Computed values

| Formula | Symmetry | Functional | Remark | Result |
|---|---|---|---|---|
| YPSe3S | P-1 | r2SCAN+rVV10 | - | elastic constant (C11) 72.2 GPa; elastic constant (C12) 13.9 GPa; elastic constant (C13) 14.5 GPa; elastic constant (C22) 62.0 GPa; elastic constant (C23) 11.8 GPa; elastic constant (C33) 25.1 GPa |
| Pt₂Rh₂La₃Ge₄ | Immm | r²SCAN | - | mean Bader charge (La) 1.63 e; mean Bader charge (Rh) -0.65 e; mean Bader charge (Pt) -1.33 e; mean Bader charge (Ge) -0.24 e |
| IrMn₃La₂Si₄ | P4̄m2 | r²SCAN | metallic, and in good metals electrons carry most of the heat | bulk over shear modulus 1.49; longitudinal sound speed 5.33 km/s; transverse sound speed 3.17 km/s; mean sound speed 3.51 km/s; Debye temperature 398 K; minimum lattice thermal conductivity 0.94 W/(m K) |
| LaMg2Ge | P4/mmm | r²SCAN | - | volume 24.8 Å³/atom |
| VNi5In | P4/mmm | r²SCAN | - | mean Bader basin volume (V) 8.9 Å³; mean Bader basin volume (Ni) 12.5 Å³; mean Bader basin volume (In) 19.4 Å³ |
| VAg₂TlS₄ | I4̄2m | r2SCAN shifted to the HSE06 gap | - | refractive index at 589 nm (across c) 3.13; refractive index at 589 nm (along c) 2.01 |
| La2Pt15Au2 | R-3m | r²SCAN | - | mean Bader basin volume (La) 19.6 Å³; mean Bader basin volume (Pt) 17.4 Å³; mean Bader basin volume (Au) 18.0 Å³ |
| NiMg₅O₆ | C2/m | r2SCAN+U shifted to the HSE06 gap | - | onset of direct absorption at 1 per μm 5.70 eV; theoretical onset above band gap 0.06 eV; onset of direct absorption at 10 per μm 6.19 eV; direct absorption at 589 nm 0.00 per μm; efficiency of an ideal solar cell 0.5 μm thick by direct absorption 0.0 % |
| Ta3Mo2Rh | Cmmm | r²SCAN | - | volume 16.4 Å³/atom |
| Sn₃PtSr₂ | Fmmm | r²SCAN | - | colour CIELAB (L*) 74; colour CIELAB (a*) 2; colour CIELAB (b*) 4; colour CIELAB (C*) 5 |
| NbCa₂O₃N | Cmc2₁ | r²SCAN | - | mean electron effective mass 0.89 m_e |
| Cr₂Ti₄Ge₅ | Ibam | r²SCAN | - | shear modulus 92.6 GPa; Young's modulus 221 GPa; Poisson ratio 0.19; density 6.57 g/cm³; hydrostatic bulk modulus 119 GPa; universal anisotropy index 0.09 |
| C₆H₈N₂O₄S | P2₁/m | r2SCAN+rVV10 | - | formation energy -0.49 eV/atom |
| Ba₄GeI₄ | C2/m | r2SCAN+rVV10 | - | distance to the next valence band 0.21 eV |
| SnNb₅ | Cmmm | r²SCAN | - | formation energy -0.12 eV/atom |
| Y2PdZn3Al4 | P-4m2 | r²SCAN | - | formation energy -0.55 eV/atom |
| Ag2ZnGa | Fm-3m | r²SCAN | - | formation energy 0.04 eV/atom |
| AgMgSb | Pnma | r²SCAN | - | field gradient Vzz (Sb) 14.8 ×10²¹ V/m²; field gradient's asymmetry (Sb) 0.64; quadrupole coupling size (Sb) 195 MHz; highest NQR line (Sb) 54.8 MHz |
| C₂H₁₄B₂N₂ | P2₁/c | r2SCAN+rVV10 | - | theoretical band gap 6.40 eV |
| Ga₆NiSr | P4/mmm | r²SCAN | - | electrons per atom (filled shells, Ni 3d) 8.9; band centre from the Fermi level (filled shells, Ni 3d) -2.05 eV; electrons per atom (filled shells, Ga 4s) 1.1; band centre from the Fermi level (filled shells, Ga 4s) -6.76 eV; electrons per atom (filled shells, Ga 4p) 2.2; band centre from the Fermi level (filled shells, Ga 4p) -3.56 eV |
| TlRb₂Cl₃ | Immm | r2SCAN+rVV10 shifted to the HSE06 gap | - | refractive index at 589 nm (along a) 1.75; refractive index at 589 nm (along b) 1.78; refractive index at 589 nm (along c) 1.75 |
| GaInIrCa | Cmc2₁ | r²SCAN | - | reflectance (450 nm) 48 %; reflectance (550 nm) 50 %; reflectance (633 nm) 58 %; reflectance (650 nm) 60 % |
| CdTeF₆ | R3̄ | r²SCAN | - | volume 16.3 Å³/atom |
| Tb(SO₄)F·H₂O | P2₁/c | r²SCAN | - | elastic constant (C46) -9.8 GPa |